[PBE0-D3(BJ)] gas-phase reaction SeCl2 + H2O → SeCl(OH) + HCl: magnitude of the imaginary frequency at the transition state = 263 cm-1, d(O-H) of the breaking bond in the transition state = 1.114 Å, d(Se-Cl) of the breaking bond in the transition state = 2.652 Å, TS Cl-H bond distance (bond being made) = 1.663 Å, TS Se-O bond distance (bond being made) = 1.923 Å
[harmonic transition-state theory on optB88-vdW//rev-vdW-DF2] conversion of adsorbed Ni(CH2CHCH2)2 and adsorbed hydrogen into adsorbed Ni(CH2CHCH2) and adsorbed CH3CHCH2 on Ni(111) (remark: the same calculation in rev-vdW-DF2 missed its lab check on barriers; the saddle is only one stage's, and another may be higher; DFT didn't follow the whole path): log10 of the forward rate constant in s⁻¹ at 200 °C, per site at unit coverages = 1.6, log10 of the forward rate constant in s⁻¹ at 300 °C, per site at unit coverages = 3.7, log10 of the forward rate constant in s⁻¹ at 400 °C, per site at unit coverages = 5.2, lg(k_rev/s⁻¹) at 300 °C, site-normalised, unit coverages = 2.6
[rev-vdW-DF2] bare Ru(0001), ordered monolayer of the thiol C11H24OS (R-SH → RS* + ½ H2, R = 11-hydroxyundecyl), 5.29 molecules per nm², 1 per cell (remark: this kind of calculation missed its lab check; such changes were mostly too negative): work function difference (coated minus uncoated) = -1.63 eV
[r2SCAN meta-GGA] amorphous InGaZnO4, O atom (bonded to 2 In and 1 Zn; 2.96 Å from the defect) at an O vacancy holding two H (charge 0; as two H on metals; the missing O was bonded to 2 In, 1 Ga and 1 Zn; nearest metals In at 2.1 Å, Zn at 2.2 Å, Ga at 2.3 Å, In at 2.6 Å and Zn at 3.0 Å) (remark: such values missed their lab check; a learned potential made the glass): C_Q(¹⁷O) = 5.26 MHz, quadrupolar asymmetry = 0.30
[r2SCAN meta-GGA] Cu (Fm-3m), Cl_Cu at the (111) CTB (remark: not checked against measurements): segregation energy at the site closest to the fault plane (negative = bound) = -0.051 eV, minimum segregation energy among sites near the fault, negative if attractive = -0.062 eV
[r2SCAN+rVV10//rev-vdW-DF2] CCHCHCHCCHCHC(a) → CHCHCHC(a) + CCHCHC(a) on iodine-precovered rhodium (111) at 3.0 I nm⁻², slab area 1.01 × 10⁻¹⁴ cm² per cell (remark: not checked against measurements; the slab's lower magnetic state isn't used): energy of reaction with all species adsorbed separately = -0.28 eV
[RPBE//rev-vdW-DF2] reaction Mo(CH2CHCH2)Cp(CO)2* + O* → Mo(cyclo[CCHCHCHCH])(CH2CHCH2)(CO)2* + OH* on Mo(321) (remark: the barrier may be far too high, as the path may not begin at the reactant's lowest pose): activation energy relative to the separately adsorbed reactants = 3.07 eV
[transition-state theory on r2SCAN+rVV10] amorphous SiO2 surface with an OH density of 4.1 nm⁻², reaction [C2H3O2]* + Ru(dmbd)(CO)3 → [C2H3O2]Ru(dmbd)(CO)2* + CO (Ru(dmbd)(CO)3 = tricarbonyl(2,3-dimethylbutadiene)ruthenium) at a full inhibitor layer of acetic acid (bound by AcOH + OH* → C2H3O2* + H2O; 3.4 per nm²), less one molecule per cell,, 1.45 nm² surface unit cell, gas-phase pressure of 10 Pa (remark: not checked against measurements; an unconfirmed saddle; one patch of a glass that a learned potential made; the slab has a lower form; with estimated vibrations): log10 of the site-normalized net reaction rate in s⁻¹ at 150 °C, with competing channels neglected = -13.0, log10 of the site-normalized net reaction rate in s⁻¹ at 250 °C, with competing channels neglected = -10.7, log10 of the site-normalized net reaction rate in s⁻¹ at 350 °C, with competing channels neglected = -9.0
[harmonic transition-state theory on r2SCAN+rVV10//rev-vdW-DF2] conversion of Ta(NH3)Cl4* to Ta(HCl)(NH2)Cl3* on N-terminated ε-TaN(10-11) (remark: the same calculation in rev-vdW-DF2 missed its lab check on barriers; only an estimate, as no saddle converged; further bonds break past the saddle): log10(k_1/s⁻¹), forward step, T = 200 °C = -4.7, log10(k_1/s⁻¹), forward step, T = 300 °C = -1.3, log10(k_1/s⁻¹), forward step, T = 400 °C = 1.0, log10(k_rev/s⁻¹) at 300 °C = 6.3
[transition-state theory on rev-vdW-DF2//r2SCAN+rVV10] bare TiN(100), MoOCl4 adsorbed on a full inhibitor layer of butanal (bound by butanal → C4H7O* + ½ H2; 5.6 per nm²), less one molecule per cell,, 1.78 nm² cell (remark: not checked against measurements; its electronic state is in doubt; the adsorbed precursor is ionized, so this holds only at about one per cell; with estimated vibrations): Arrhenius E_a for molecular desorption at 400 °C = 1.17 eV, decadic logarithm of the molecular desorption rate constant in s⁻¹ at 250 °C = 5.2, decadic logarithm of the molecular desorption rate constant in s⁻¹ at 400 °C = 7.8, decadic logarithm of the molecular desorption rate constant in s⁻¹ at 550 °C = 9.4
[ωB97M-V with measured sublimation enthalpies and rev-vdW-DF2's formation energy of the solid] the reaction Ti(N(CH3)2)3Cp(g) + 3 SiH3Cl(g) → TiSi2(s) + SiHCl3(g) + 3 CH3NCH2(g) + 5/2 C2H4(g) + 3 H2(g) (remark: this method missed its lab check): ΔH_rxn(298 K) = 2.60 eV
[ωB97M-V//r2SCAN+rVV10] amorphous Al2O3 with 7.2 OH per nm², reaction Mo(MeCp)(CO)2(NO) → Mo(MeCp)(CO)(NO)* + CO (Mo(MeCp)(CO)2(NO) = dicarbonyl(methylcyclopentadienyl)(nitrosyl)molybdenum) at a full inhibitor layer of bis(dimethylamino)dimethylsilane (bound by SiMe2(NMe2)2 + H* → SiC4H12N* + C2H7N; 1.8 per nm²), less one molecule per cell,, 1.11 nm² cell (remark: not checked against measurements; one patch of a glass that a learned potential made; the slab has a lower form): reaction energy before product desorption, relative to the separated reactants = -0.89 eV, ΔE_r for non-interacting reactants going to non-interacting products = -0.81 eV
[HSE06 on r2SCAN+rVV10 geometries] ZrO2 (polar orthorhombic, Pca2_1) co-doped with Gd on 3.12% and Ga on 3.12% of cation sites, with charge-compensating vacancies on 1.56% of the O sublattice, fully relaxed at zero stress, one Zr30GdGaO63 special quasirandom structure, uniform switching path that exchanges the polar and spacer layers (remark: 4f levels left out): calculated energy band gap (at the transition state) = 5.3 eV
[rev-vdW-DF2//r2SCAN+rVV10] (0001) face of beta-Si3N4 carrying 6.0 NH2 and 6.0 NH groups per square nanometer, etch step (*N)SiF3 + H2(g) → *NH + SiHF3(g) (H2 breaking the last Si-N back bond; once the site has reacted with 2 HF; the site also has a dative bond), simulation box with 1.50 nm² in-plane area (remark: not checked against measurements; the reference surface relaxed to a lower form): reactant adsorption energy (negative if bound) = -0.07 eV, ΣE(isolated products) − ΣE(isolated reactants) = 0.70 eV, final-state energy relative to the separated reactants (products still adsorbed) = 0.21 eV, E_des of the gaseous product = 0.49 eV
[PBE0-D3(BJ)//ωB97X-D3(BJ)] gas-phase dissociative electron attachment e⁻ + ZnEt(NHMe) → Zn(NHMe)⁻ + C2H5 (remark: not checked against measurements): thermochemical threshold E_th(0 K) = 1.66 eV
[transition-state theory on rev-vdW-DF2//r2SCAN+rVV10] W (110), bare, reaction CH3S* → CH3* + S* at a full inhibitor layer of methanethiol (bound by MeSH → CH3S* + ½ H2; 8.1 per nm²), 1.48 nm² of surface per supercell (remark: r2SCAN+rVV10 missed its lab check on layers' densities and losses; a higher saddle may lie on the way; other bonds change too; the product can fall back, so it assumes a further step that takes 1 s; the products may lie far above their lowest places): log10 of the site-normalized net reaction rate in s⁻¹ at 150 °C, with competing channels neglected = -2.2, log10 of the site-normalized net reaction rate in s⁻¹ at 250 °C, with competing channels neglected = -1.8, log10 of the site-normalized net reaction rate in s⁻¹ at 350 °C, with competing channels neglected = -1.5, log10 of the site-normalized net reaction rate in s⁻¹ at 450 °C, with competing channels neglected = -1.3
[DFT (PBEsol)] As substituting for Si at the coincidence interface of tetragonal MoSi2(110) with Si-terminated 3C-SiC(111), one solute atom per 0.71 nm², matched at 4:9 surface cells, rotated by 0.1°, SiC strained by -2% and -2.3% (remark: the same calculation in r2SCAN missed its lab check; an idealized interface, with no sites tried inside the SiC; includes a transfer of charge that parted faces wouldn't have): Rice-Wang strengthening energy per solute atom (positive = strengthening, negative = embrittling), solute remaining on the SiC surface = -1.28 eV
[r2SCAN meta-GGA] zinc-blende SiGe (F-43m), interstitial Zn, an ordered alloy, charge 0 (remark: such values missed their lab check; one k-point can split like atoms by about 0.3 eV): Ge 2p binding-energy shift from the defect-free crystal in the initial-state approximation (average of 6 atoms 2.8 Å from the defect center) = 0.15 eV
[r2SCAN + T-matrix and Boltzmann transport] C (Fd-3m), Se on C's site, charge +2, no free-carrier scattering, 1e20 defects/cm³ (remark: this method missed its lab check on dopants that give free carriers): average inverse phonon lifetime due to defects at 4 THz = 2.0 ns⁻¹, average inverse phonon lifetime due to defects at 6 THz = 20 ns⁻¹, average inverse phonon lifetime due to defects at 8 THz = 290 ns⁻¹, average inverse phonon lifetime due to defects at 12 THz = 140 ns⁻¹, average inverse phonon lifetime due to defects at 16 THz = 85 ns⁻¹, average inverse phonon lifetime due to defects at 24 THz = 89 ns⁻¹
[RPBE//rev-vdW-DF2] reaction Al(N(CH3)2)2(Me-amd)* → Al(N(CH3)2)2* + Me-amd* on Al-terminated θ-CuAl2(001), Me-amd: N,N'-dimethylacetamidinate: activation barrier relative to the adsorbed reactant = 0.10 eV, apparent activation barrier, referenced to the gas-phase reactant = 0.03 eV
[r2SCAN ΔSCF on r2SCAN+rVV10 geometries] AlN(0001) with 0.75 F per top-layer Al atom, surface F atom (bonded to Al, and to Al of the adsorbate; level with the adsorbate-free surface's top heavy atom; one of 2 alike) beside reacted AlCl3 (split into AlCl2 (on Al and F) and Cl (on Al)), 1.00 nm⁻² coverage (remark: its lab check passed, but had no case like this; the slab has an unscreened polarization field; the slab's own field lowers the top's lines by roughly 0.55 eV against the substrate's; other products may be lower): F 1s XPS peak position on a binding-energy scale zeroed at the adsorbate-free surface's vacuum level and calibrated with one measured line = 693.76 eV
[rev-vdW-DF2] hydroxylated monoclinic HfO2(-111), with 2.3 terminal OH and 2.3 bridging OH per nm², band of the symmetric Si-C stretch of CH3 bonded to Si (one mode per cell) at the reacting site after the step O-H* + SiMe3Cl → O-SiMe3* + HCl, 1.3 nm² cell (remark: such values missed their lab check in r2SCAN+rVV10; the product may have lower forms): harm. freq. = 603 cm-1
[ωB97M-V/SMD//B3LYP-D4 with no outer waters] aqueous conversion of [Zr(H3SiO4)(OH)(H2O)6]²⁺ (dodecahedral, singlet, ligand bound by 1 O, protonated at O ×3) to [Zr(H3SiO4)(OH)(H2O)4]²⁺ (octahedral, singlet, ligand bound by 1 O, protonated at O ×3), balanced by liquid water; ligand, in any protonation state: silicate (remark: not checked against measurements): standard Gibbs energy difference (products − reactants) at 25 °C = -6.9 kJ mol⁻¹
[rev-vdW-DF2] the reaction Al(CH3CH(CH2)CH3)F* → Al(CH3CH(CH2)CH3)* + F* on Al/Ni-terminated NiAl(110): Al–F distance in the transition state, breaking bond = 2.75 Å, magnitude of the imaginary frequency at the transition state in the rigid-slab approximation = 74 cm-1, net Bader charge of the adsorbate at the transition state = 0.02 e, ΔE_ZPE‡ for the forward reaction = -0.02 eV
[ωB97M-V/SMD//B3LYP-D4] the aqueous cleavage of the Si-C bond of Si(CH3)2(OH)-CH3 (a cluster model of a low-k organosilicate) by OH⁻, 3 further explicit waters, etchant at 1 mol/L, direct path with no adduct (remark: this method missed its lab check; the change with temperature is unreliable; B3LYP-D4 and ωB97M-V disagree, so the saddle may be misplaced): ΔG‡ at 80 °C (maximum rise in G from the reactants or any prior minimum) = 154.0 kJ mol⁻¹, log10 of the Eyring rate constant per bond (s⁻¹) at 80 °C and 1 M etchant = -9.9
[rev-vdW-DF2] splitting of surface-bound OH into adsorbed hydrogen and oxygen atoms on Al/Ir-terminated IrAl(110): O–H distance in the transition state, breaking bond = 1.40 Å, magnitude of the imaginary frequency at the transition state in the rigid-slab approximation = 1244 cm-1, net Bader charge of the adsorbate at the transition state = -1.10 e, ΔE_ZPE‡ for the forward reaction = -0.14 eV
[r2SCAN + a Boltzmann size-effect model] Pt2Al3 (P-3m1), monocrystalline with (0001) top facet, current flow in the plane of that facet and normal to [11-20], zero surface specularity (remark: not checked against measurements; its bulk resistivity comes from a calculation that missed its lab check): ρ(295 K) of a square wire, w = h = 5 nm = 30.3 uOhm cm, ρ(295 K) of a square wire, w = h = 10 nm = 17.8 uOhm cm, ρ(295 K) of a square wire, w = h = 20 nm = 11.3 uOhm cm
[r2SCAN+rVV10] strontium- and titanium-codoped wurtzite AlN, with 8.33% and 8.33% of cation sites occupied, respectively, 0 GPa, Al40Sr4Ti4N48 quasirandom supercell, single configuration: average Bader charge per Al atom = 2.49 e, average Bader charge per Sr atom = 1.41 e, average Bader charge per Ti atom = 2.05 e, average Bader charge per N atom = -2.36 e
[rev-vdW-DF2//r2SCAN+rVV10] 4H-SiC(0001) covered with H, reaction H(g) + H* → H2(g) (abstraction by a radical) at a surface Si atom, slab model with a 0.98 nm² lateral cell (remark: not checked against measurements): adsorption energy before reaction (negative if bound) = -0.07 eV, energy change on going from the separated reactants to the separated products = -0.87 eV, reaction energy excluding product desorption (separated reactants to adsorbed products) = -0.91 eV, desorption energy of the volatile product = 0.04 eV
[r2SCAN+rVV10//rev-vdW-DF2] the reaction CH3C(N)NH2* → CH3C(N)NH* + H* on Co(0001) (remark: not checked against measurements): energy of reaction with all species adsorbed separately = -0.33 eV
[r2SCAN-D4//ωB97X-D3(BJ)] gas-phase dissociative ionization e⁻ + MgMe(OH) → MgMe⁺ + OH + 2 e⁻ (remark: not checked against measurements): thermochemical threshold E_th(0 K) = 11.27 eV
[r2SCAN-D4//ωB97X-D3(BJ)] gaseous Mn(CO)3, name: tricarbonylmanganese (remark: the doublet is spin-contaminated, so the true gap may differ much): E_elec(S = 1/2) − E_elec(S = 3/2) = 0.26 eV